{"compound": "MgZnGe", "space_group": "F-43m", "method": "HSE", "remark": "without LO-TO splitting", "highest zone-center phonon [cm-1]": 228}
{"compound": "CuBiO₄", "space_group": "Cmmm", "system": "+0.5% (001) biaxial strain", "method": "PET-OMat-S (machine-learned potential)", "remark": "without LO-TO splitting", "highest zone-center phonon [cm-1]": 532}
{"compound": "HgCdZn₂S₃Se", "space_group": "Amm2", "system": "+0.75% (100) biaxial strain", "method": "HSE", "remark": "without LO-TO splitting", "highest zone-center phonon [cm-1]": 298}
{"compound": "Ti6GaAs2", "space_group": "P-62m", "method": "HSE", "remark": "without LO-TO splitting", "highest zone-center phonon [cm-1]": 350}
{"compound": "Sn₆STe₅", "space_group": "P3̄m1", "system": "-3% (101̄0) biaxial strain", "method": "PET-OMat-S (machine-learned potential)", "remark": "without LO-TO splitting", "highest zone-center phonon [cm-1]": 184}
{"compound": "In2Al2P3As", "space_group": "R3m", "system": "-1.5% biaxial strain in the (0001) plane", "method": "r²SCAN", "remark": "without LO-TO splitting", "highest zone-center phonon [cm-1]": 445}
{"compound": "PtNiMnSc", "space_group": "F4̄3m", "system": "keeping the ScMnRhPt lattice", "method": "r²SCAN", "remark": "without LO-TO splitting", "highest zone-center phonon [cm-1]": 244}
{"compound": "In₂Br₄ICl", "space_group": "Cm", "system": "keeping the Sc₂Br₄ICl lattice", "method": "rVV10", "remark": "without LO-TO splitting", "highest zone-center phonon [cm-1]": 226}